Calculated properties

r2SCAN+rVV10 run on K3Sc4Te8 (P6_3/mmc, hexagonal), (10-10) slab finished: surface energy = 0.5 J/m²